First-principles data

DD-r2SCAN gives the Br_O defect in β-Ga2O3 (on the O site with 3 Ga neighbours at a mean 1.91 Å, net spin 0 μB at charge +3 and 1 μB at charge +2) (remark: one charge is never the lowest (negative U)) a generalized coordinate change ΔQ, charge states +3/+2 of 6.11 amu^½ Å and a largest atom displacement on changing charge state, +3/+2 of 0.69 Å.
RPBE on r2SCAN geometries predicts that dissolved Os in HfN [Fm-3m] (rich limits set by the pure elements or spontaneous vacancies, ignoring other compounds) (remark: not checked against measurements) has a Q_int (equilibrium, Hf-rich, from the most stable site) of 5.68 eV and a Q_int (equilibrium, N-rich, from the most stable site) of 6.45 eV.
r2SCAN meta-GGA gives an O atom (bonded to 2 In, 1 Ga and 1 Zn; 2.68 Å from the defect) at an O vacancy holding two H (charge 0; as two H on metals; the missing O was bonded to 3 In and 1 Zn; nearest metals Zn at 2.3 Å, In at 2.3 Å, In at 2.4 Å, In at 2.5 Å and In at 3.0 Å) in amorphous InGaZnO_x (In/Ga/Zn molar ratio 1/3/6) (remark: such values missed their lab check; a learned potential made the glass) a ¹⁷O quadrupole coupling constant (C_Q) of 2.79 MHz and an electric-field-gradient (EFG) asymmetry η of 0.18.
PBEsol (partly with r2SCAN force constants) + T-matrix and Boltzmann transport predicts that the Pb_Mg defect in rock salt MgO (charge +2, no free-carrier scattering, 1e20 defects/cm³) (remark: the same calculation in r2SCAN missed its lab check on dopants that give free carriers; the defect's scattering is probably a little low) has a mean inverse phonon lifetime at 2 THz from defect-induced force-constant changes alone of 0.13 ns⁻¹, a mean inverse phonon lifetime at 3 THz from defect-induced force-constant changes alone of 0.85 ns⁻¹, a mean inverse phonon lifetime at 4 THz from defect-induced force-constant changes alone of 2.7 ns⁻¹, a mean inverse phonon lifetime at 6 THz from defect-induced force-constant changes alone of 14 ns⁻¹, a mean inverse phonon lifetime at 8 THz from defect-induced force-constant changes alone of 86 ns⁻¹ and a mean inverse phonon lifetime at 12 THz from defect-induced force-constant changes alone of 220 ns⁻¹.
GGA-PBEsol predicts that the band of the O-H stretch of hydrogen-bonded OH bonded to Si (the lower in wavenumber of 2 such; one mode per cell) at the reacting site after the step Mg-O-H* + Hf(NMe2)4 → Mg-O-Hf(NMe2)3* + HNMe2 (earlier: MgCp2 binds at O-H and loses Cp as CpH, then H2O replaces the grafted group's Cp with OH, releasing CpH) on (101) surface of α-cristobalite SiO2 with 4.9 Q³ silanols/nm² (1.6 nm² cell) (remark: such values missed their lab check in r2SCAN+rVV10; the product may have lower forms) has a harmonic frequency ω of 2419 cm-1.
rev-vdW-DF2 gives the band of the Si-H stretch of SiH bonded to three Si (2 modes per cell) beside the reacting site before the step AsH3(g) → AsH2* + H* (at two bonded surface atoms (bare Si and bare Si)) on otherwise H-terminated Si(110) (1.3 nm² cell) an avg. bond length (stretching bonds) of 1.509 Å.
HSE06-D3(BJ)//r2SCAN+rVV10 predicts that a neutral Te atom on Si's site in clean Si(001)-2x1 (2.36 nm² cell) (remark: r2SCAN+rVV10 missed its lab check; a structure isn't fully relaxed; includes a rearrangement of the surface; its electronic state is in doubt; may include the trapping of the dopant's carrier) has a surface-layer segregation energy, referenced to the ninth layer, negative if favourable of -3.53 eV, a segregation energy from the ninth to the third atomic layer (under a dimer row), negative if favourable of -1.01 eV and a fourth-layer segregation energy under a dimer row, referenced to the ninth layer, negative if favourable of -1.34 eV.
LC-ωPBE-D3(BJ)/SMD//B3LYP-D4 predicts that the aqueous cleavage of the Si-O bond of SiF-O at a corner of the cube Si8O12, whose other corners bear H (a cluster model of SiO2) by acid hydrolysis with H3O⁺ (3 further explicit waters, etchant at 1 mol/L, associative path) (remark: this method missed its lab check; probably too high, as the hydronium must stay beside the bond) has a Gibbs free energy barrier at 25 °C (largest rise from the reactants or any preceding minimum) of 106.1 kJ mol⁻¹ and a log10 of the Eyring rate constant per bond (s⁻¹) at 25 °C and 1 M etchant of -5.8.
HSE06-D3(BJ)//r2SCAN+rVV10 with a CCSD(T) cluster correction gives the reaction Cl* + H* → HCl(g) (recombinative desorption) at the two atoms of the upper terrace's last dimer (Ge-Cl and Ge-H) on otherwise hydrogen-terminated Si(001) 2x1 surface with rebonded SB-type steps (4.73 nm² cell) (remark: not checked against measurements) an overall reaction energy, products separated of 2.08 eV.
rev-vdW-DF2 predicts that the band of the antisymmetric Si-B stretch of BH2 bonded to two Si (mixed with the motion of the slab's own bonds; one mode per cell) at the reacting site after the step B2H6(g) → BH3* + BH3(g) (at the two atoms of one dimer (bare Si and bare Si)) on 2×1 Si0.25Ge0.75(001) with an adlayer of hydrogen everywhere but the reacting site (2.5 nm² cell) (remark: the product may have lower forms) has a harmonic frequency ω of 396 cm-1.
ωB97M(2) with measured sublimation enthalpies and rev-vdW-DF2's formation energy of the solid gives the reaction MoO2Br2(g) + 3/2 Si2Cl6(g) + 13/2 H2(g) → MoSi2(s) + SiBr2(g) + 9 HCl(g) + 2 H2O(g) (remark: the same calculation in ωB97M-V missed its lab check) a reaction enthalpy ΔH at T = 298 K of 5.01 eV.
r2SCAN meta-GGA gives a Ga atom (with a share of the trapped electrons; neighbours O at 1.82, 1.87 and 1.94 Å; nearest metal In at 2.59 Å; 2.11 Å from the defect) at an O vacancy holding one H (charge -1; as H on metal; the missing O was bonded to 2 In, 1 Ga and 1 Zn; nearest metals Zn at 2.0 Å, Ga at 2.1 Å, In at 2.3 Å, In at 2.5 Å and In at 3.2 Å) in amorphous InGaZnO_x (In/Ga/Zn molar ratio 3/1/1) (remark: such values missed their lab check; a learned potential made the glass; it may ionize in a larger cell; metals trap two of the electrons, and in HSE06 such forms are almost never as stable as charge +1) a ⁷¹Ga quadrupole coupling constant (C_Q) of 26.4 MHz and an electric-field-gradient (EFG) asymmetry η of 0.18.